{"compound": "hydroxylated α-cristobalite SiO2(101) (4.9 OH/nm², single silanols)", "system": "etch step (*O)2SiF2 + HCl(g) + NH3(g) → (*O)SiClF2 + *OH + NH3(g) (HCl breaking the Si-O back bond, with NH3 as the proton's relay; once the site has reacted with 1 HF), simulation cell of 1.63 nm²", "method": "r²SCAN+rVV10", "vacuum-referenced highest occupied eigenvalue of the slab prior to the step [eV]": -8.20, "energy of the lowest unoccupied state of the initial slab, referenced to vacuum [eV]": -1.59, "vacuum-aligned highest occupied level of the product slab, free of gaseous products [eV]": -7.92, "vacuum-aligned lowest unoccupied level of the product slab, free of gaseous products [eV]": -1.46}